First-principles data

Compound  Symmetry  System  Functional  Remark  Highest zone-center phonon frequency [cm-1]
Pt1 S1 Se7 Zr3  P3m1, #156  -  r2SCAN+D3(BJ)  without LO-TO splitting  319
Cd1 Cu4 Sc1  F-43m, #216  biaxial ε<sub>∥</sub> = +1.2%, (110) plane  r²SCAN  without LO-TO splitting  295